Simulation summary

Compound; Space group; Case; Theory; Remark; Result
Mo3Si; Pm-3n; Al on Si's site; LAK + defect scattering theory; not checked against measurements; dρ_0/dc (c → 0) 0.532 μΩ cm per at.%
molybdenum disilicide (MoSi2); I4/mmm; oxygen displaced off-center from the molybdenum lattice site; r²SCAN + defect scattering theory; "not checked against measurements; only the initial slope, as a whole at.% may add far less"; "Δρ_0,avg/c in the dilute limit 85.9 μΩ cm per at.%; dilute-limit defect resistivity per at.% for current along a 108 μΩ cm per at.%; Δρ_0,c per at.% in the dilute limit 41.1 μΩ cm per at.%"
titanium disilicide (TiSi2); Cmcm; substitutional B impurity at the Si site, Si site, Wyckoff 4c, nearest neighbor Si, d_NN = 2.51 Å; LAK + defect scattering theory; "not checked against measurements; may not be converged with the cell's size"; Δρ_0,avg/c in the dilute limit 2.91 μΩ cm per at.%
Mo3Al; Pm-3n; fluorine displaced off-center from the aluminum lattice site; r²SCAN + defect scattering theory; not checked against measurements; dρ_0/dc (c → 0) 21.4 μΩ cm per at.%